DFT results

the reaction cyclo[C(CH2CH3)(SiI3)CHCHCHCH]* → (EtCp)* + SiI3* on Ni-terminated δ-Ni2Si(100) (axes b < a < c) / harmonic transition-state theory on optB88-vdW//rev-vdW-DF2 (remark: the same calculation in rev-vdW-DF2 missed its lab check on barriers; the path may rise further; only an estimate, as no saddle converged; further bonds break past the saddle) / log10 k_fwd (s⁻¹) at 200 °C: 9.4 / log10 k_fwd (s⁻¹) at 300 °C: 9.8 / log10 k_fwd (s⁻¹) at 400 °C: 10.2 / lg(k_rev/s⁻¹) at 300 °C, site-normalised, unit coverages: -11.0 / base-10 logarithm of the reactive sticking coefficient at 300 °C: 0.0
initially bare TiN(100), then modified (N replaced by 2 O: 1.4 per nm²), recoil ejection of TiO from the surface, kick along the outward normal to the group TiO as a whole, which has 4 Ti-N and 1 Ti-O bonds to the surface and whose Ti lies 1.65 Å below the highest atom, 0.71 nm² cell at 0 K, one trajectory after a recoil of 7.51 eV / r2SCAN molecular dynamics / normal kinetic energy of TiO at 12.66 fs: 6.36 eV / normal kinetic energy of TiO at 23.31 fs: 4.69 eV / normal kinetic energy of TiO at 39 fs: 2.75 eV / normal kinetic energy of TiO at 58.65 fs: 1.49 eV / normal kinetic energy of TiO at 86.72 fs: 0.82 eV / normal kinetic energy of TiO at 123.21 fs: 0.46 eV
one zinc atom replacing a host atom in the outermost atomic plane of the stepped (211) face of rhodium / RPBE on rescaled rev-vdW-DF2 geometries (remark: the same calculation in rev-vdW-DF2 missed its lab check on pure metals) / substitution energy E_sub (Zn on the Rh site, elemental solid reference states): -1.27 eV / energy of the impurity at this site relative to the same kind of site 4.5 Å deep (negative means more stable here): -0.92 eV
clean Si(100)-p(2×2) surface with asymmetric dimers, surface Si atom (bonded to 2 Si, and to Cl and P of the adsorbate; 0.1 Å below the adsorbate-free surface's top heavy atom) beside reacted PCl3 (split into P (on Si) and 3 × Cl (on Si)), θ = 0.85 nm⁻² / PBEsol ΔSCF on r2SCAN+rVV10 geometries (remark: its lab check passed, but had no case like this; other products may be lower) / Si 2p3/2 core-electron binding energy (CEBE) from the adsorbate-free substrate's vacuum level on a scale anchored to one measured line: 105.32 eV / EB(Si 2p3/2) − EB(substrate Si 2p3/2): 0.98 eV
α-quartz silica (P3_221, trigonal), complex formed by a C dopant on an O site and interstitial H, charge +1, C1 symmetry, atom: the defect's H, with 1 C as neighbours / r2SCAN / largest principal self-force constant with all other atoms frozen: 33.4 eV/Å² / self-force constant along the middle principal axis with the rest of the lattice frozen: 3.51 eV/Å² / on-site IFC (softest axis, other atoms fixed): 1.42 eV/Å² / harmonic zero-point energy difference (H minus D): 80 meV
Zr–N bond scission by H3PO4(aq) in the Zr(OH)3-NHZr(OH)3 cluster model of an oxidized Zr nitride surface, 3 extra explicit H2O, [etchant] = 1 M, incoming ligand coordinates to the metal first / r2SCAN-D4/SMD//B3LYP-D4 (remark: this method missed its lab check; includes the metal's uptake of water; the metal may hold too few waters; forms with a further bridge, which can be much lower, were left out) / Gibbs free energy of the reactant complex relative to the separated reactants at 25 °C: -151.0 kJ/mol / ΔG_TS1 relative to the sum of the isolated reactants (Zr–O bond making, T = 25 °C): -151.6 kJ/mol / relative Gibbs energy ΔG of the intermediate (bond uncleaved, incoming non-water group bound to the metal, 25 °C, separated reactants as zero): -188.3 kJ/mol / Gibbs energy ΔG of the post-reactive complex relative to the reactants at infinite separation (25 °C): -226.9 kJ/mol
S segregated at the Σ5 (310)[001] symmetric tilt grain boundary in bcc Mo, most open Mo substitutional site, solute coverage 1/0.78 nm⁻² / r2SCAN (remark: this method missed its lab check) / impurity segregation energy with respect to the substitutional position in bulk Mo (negative = attractive): -1.58 eV
4H-silicon carbide (P6_3mc, hexagonal), B dopant on a Si site, 4H polytype, charge -1, C3v symmetry, local vibrational mode: the 2nd highest of 3, 2-fold degenerate, in a phonon gap / HSE06 at r2SCAN's lattice (remark: its lab check passed, but had no case like this) / mode frequency (harmonic): 692 cm⁻¹
In-Zn-O in the amorphous phase (In:Zn at. ratio 1:5), Zn atom (bonded to 4 O; 3.49 Å from the defect) at an O vacancy holding one H (charge -1; as H on metal; the missing O was bonded to 1 In and 3 Zn; nearest metals Zn at 1.8 Å, Zn at 2.2 Å, In at 2.3 Å, Zn at 2.5 Å and Zn at 3.1 Å) / r2SCAN (remark: not checked against measurements; a learned potential made the glass; it may ionize in a larger cell; metals trap two of the electrons, and in HSE06 such forms are almost never as stable as charge +1; without the cell's charged background, about 0.2 eV higher per unit of positive charge; with the core hole its sign may differ) / initial-state Zn 1s core-level shift (CLS) from the mean Zn binding energy in the defect-free film: 0.19 eV / change in the atom's initial-state Zn 1s binding energy on introducing the defect: -0.10 eV
Σ17 (410)[001] symmetric tilt grain boundary in diamond-structure germanium / PBEsol (remark: not checked against measurements) / excess energy of the grain boundary per unit area: 0.483 J/m^2
pseudomorphic Al0.25Ga0.75N on GaN(0001), Al atom (bonded to 4 N at 1.86 to 1.91 Å; 3.8 Å from the defect's centre; 1.6 Å into the Al0.25Ga0.75N from the interface at the Ga face (0001) of GaN) at interstitial H (charge -1; 2.3 Å into the Al0.25Ga0.75N from the interface at the Ga face (0001) of GaN) in a stack / r2SCAN ΔSCF on HSE06 geometries (remark: atoms' shifts narrowly missed their lab check; one small model of the interface; the alloy is an ordered stand-in; the frozen core made Al's shifts 12% off in test molecules) / EB(Al 2p) − ⟨EB⟩(Al 2p inside defect-free Al0.25Ga0.75N): -0.45 eV
a free-standing (-111) film of 5 cation layers cut from monoclinic (P21/c) HfO2, with 4 H2O taken up on each face per 44 Å² cell / one-shot HSE06 on r2SCAN+rVV10 orbitals and geometries (remark: not checked against measurements; some molecules are loosely bound and turn easily; sensitive to the arrangement of H) / Δ(E_vac − E_VBM) relative to the bare film (bulk VBM, mean of the two faces): -1.84 eV
V replacing Mo in isolated single-layer 2H-MoSe2 / rev-vdW-DF2 (remark: a lower bound, as the guest's own compounds aren't counted; not checked against measurements) / formation energy in charge state 0, Mo-rich conditions, with V in equilibrium with bcc V: 0.20 eV / formation energy in charge state 0, Se-rich conditions, with V in equilibrium with bcc V: -1.65 eV
a-SiO2-coated a-InGaZnO4 (model structure 2), Zn atom (bonded to 5 O at 1.91 to 2.20 Å; 1.2 Å into the amorphous InGaZnO4 from the interface) in a stack / HSE06 ΔSCF (remark: atoms' shifts narrowly missed their lab check; one small model of the interface) / Zn 2p chemical shift from the average binding energy in the bulk-like region of the amorphous InGaZnO4: -0.22 eV
hydroxylated monoclinic ZrO2(-111), with 4.5 bridging OH per nm², reaction Ru(tmm)(CO)3 → Ru(tmm)(CO)2* + CO (Ru(tmm)(CO)3 = tricarbonyl(trimethylenemethane)ruthenium) at a full inhibitor layer of butylphosphonic acid (bound by BuPO3H2 + OH* → PC4H10O3* + H2O; 4.5 per nm²), less one molecule per cell,, 1.33 nm² cell / rev-vdW-DF2//r2SCAN+rVV10 (remark: not checked against measurements; a surface atom is drawn up, over an unknown barrier; from a constrained structure, not a true saddle; the reference layer relaxed to a lower form) / apparent barrier (transition state vs. separated reactants): 5.98 eV / activation energy Ea referenced to the adsorbed state: 6.45 eV / increase in TS energy caused by the inhibitor, relative to the uninhibited surface, each at its best site: 5.06 eV
boron nitride (BN) (F-43m, cubic), Ni dopant on a B site, minimum-energy configuration at every charge state / r2SCAN (remark: not checked against measurements) / principal value of the isotropic elastic dipole tensor, P, for q = 0 (positive = expansive): 20.9 eV
the gas-phase reaction Al(CH3CH(CH3)O)(N(CH3)2)2 → AlH(CH3CH(CH3)O)(N(CH3)2) + CH3NCH2 / r2SCAN-D4//PBE0-D3(BJ) (remark: not checked against measurements) / enthalpy of reaction at 298 K: 168.4 kJ/mol
gas-phase dissociation Pd(hfac) → Pd + hfac, hfac: hexafluoroacetylacetonato / B2GP-PLYP-D3(BJ)//ωB97X-D3(BJ) (remark: not checked against measurements) / bond cleavage energy at 0 K: 3.10 eV
the reaction SiHOCH3* → SiOCH3* + H* on Si-terminated TaSi2(10-12) / harmonic transition-state theory on optB88-vdW//rev-vdW-DF2 (remark: the same calculation in rev-vdW-DF2 missed its lab check on barriers) / lg(k_rev/s⁻¹) at 300 °C, site-normalised, unit coverages: 11.0
amorphous In-Ga-Zn oxide (In:Ga:Zn = 2:3:1), O atom (bonded to 2 Ga and 1 Zn; 3.34 Å from the defect) at an O vacancy holding one H (charge +1; as H on metal; the missing O was bonded to 1 In, 2 Ga and 1 Zn; nearest metals Ga at 2.0 Å, Ga at 2.2 Å, Zn at 2.2 Å, In at 2.6 Å and Ga at 2.9 Å) / HSE06 on r2SCAN geometries (remark: such values missed their lab check; a learned potential made the glass; includes a lasting rearrangement of the glass) / ¹⁷O quadrupole coupling C_Q (eQV_zz/h): 5.22 MHz
single Cu adatom on Cu(110) under 3% biaxial compressive strain / transition-state theory on r2SCAN+rVV10 (remark: not checked against measurements) / surface-diffusion hop rate per path, second-lowest-barrier direction, 25 °C: 1.7e-08 s⁻¹ / surface-diffusion hop rate per path, second-lowest-barrier direction, 100 °C: 0.00021 s⁻¹ / surface-diffusion hop rate per path, second-lowest-barrier direction, 250 °C: 10 s⁻¹ / surface-diffusion hop rate per path, second-lowest-barrier direction, 400 °C: 3900 s⁻¹
an extra In atom in amorphous SiOCN with 11% H, charge 0, mean over cells' lowest sites / DD-PBE0 on r2SCAN geometries (remark: not checked against measurements; the glass is a bond-switching model) / solution energy relative to a free In atom: -0.63 eV
wurtzite GaN (P63mc), Sb on Ga's site, in the growth that favours it most, with chemical potentials relative to the elements of -0.2 eV for Sb and -0.27 eV for Ga / r2SCAN with HSE06 band edges (remark: not checked against measurements) / defect formation energy at the valence band maximum (q = +2): -0.26 eV / defect formation energy at the valence band maximum (q = +1): 2.20 eV / defect formation energy at the valence band maximum (q = 0): 5.00 eV / formation energy ΔEf with the Fermi level at the center of the bandgap: 2.95 eV
hafnon (hafnium silicate), S dopant on an O site, Δμi = 0 for all elements, relative to the elemental phases / rev-vdW-DF2 with HSE06 band edges (remark: not checked against measurements) / formation energy ΔEf with the Fermi level at the center of the bandgap: 5.72 eV / ground-state defect charge for EF − EV = Eg/2: 0.00 e
IGZO (InGaZnO4) (P2/m, monoclinic), interstitial N, Ga and Zn ordered in rows, charge +1, spin 1, about Cs symmetry, nucleus: O with 2 Ga at 1.87 to 2.06 Å and 2 Zn at 1.98 to 1.99 Å, 3.57 Å from the atom with the most spin / PBEsol on HSE06 geometries (remark: this charge is never the stable one) / isotropic hyperfine interaction with the oxygen-17 nucleus: -4.20 MHz / ¹⁷O dipolar hyperfine coupling T (A∥ = a_iso + 2T): -1.68 MHz / nuclear quadrupole coupling constant of ¹⁷O: -2.38 MHz / net spin within the atom's Voronoi cell: 0.023 electrons
IrAl (Pm-3m, cubic), (111) slab, outer planes as cut: Al/Ir/Al/Ir at depths of 0.0/0.9/1.7/2.6 Å / r2SCAN+rVV10//rev-vdW-DF2 (remark: not checked against measurements) / workfunction: 4.78 eV
the reaction CH3N* → CH2N* + H* on Si-terminated PtSi(011) (axes b < a < c) / r2SCAN+rVV10//rev-vdW-DF2 (remark: not checked against measurements; the surface itself rearranges) / reaction energy at infinite separation of the adsorbed species: -0.50 eV
gaseous GaF2(PMe3), name: difluoro(trimethylphosphine)gallium / ωB97M-V//ωB97X-D3(BJ) (remark: not checked against measurements) / EA (adiabatic, anion made up of loosely associated fragments): 2.17 eV
clean GaAs(111)B-2×2, reaction H2(g) → H* + H* (dissociative adsorption) at two atoms of one trimer (bare As and bare As), 1.66 nm² cell / HSE06-D3(BJ)//r2SCAN+rVV10 (remark: r2SCAN+rVV10 missed its lab check on barriers) / Ea (relative to the adsorbed state): 2.12 eV / apparent activation energy (TS relative to the separated reactants): 2.04 eV / backward reaction barrier: 1.96 eV
F–Mn pair (neutral atoms, isolated), lowest-lying state found, measured from the free-atom dissociation limit / scalar-relativistic r2SCAN (remark: not checked against measurements) / E_int at R = 0.9 Å: 48.42 eV / E_int at R = 1 Å: 29.29 eV / E_int at R = 1.1 Å: 16.08 eV / E_int at R = 1.2 Å: 7.355 eV / E_int at R = 1.3 Å: 1.899 eV / E_int at R = 1.4 Å: -1.289 eV
zinc-blende SiGe (F-43m), vacancy of Ge next to a vacancy of Si, an ordered alloy, charge +1, spin 1/2, about Cs symmetry, nucleus: Si with 3 Ge at 2.42 to 2.54 Å, 3.65 Å from the atom with the most spin, mean of 2 alike / r2SCAN on HSE06 geometries / net spin within the atom's Voronoi cell: 0.015 electrons
hydrogen transfer from adsorbed HN(CH3)2 to the Si-terminated HfSi(210) surface (b < c < a setting) to form adsorbed N(CH3)2 / optB88-vdW//rev-vdW-DF2 (remark: not checked against measurements) / reaction energy at infinite separation of the adsorbed species: 0.38 eV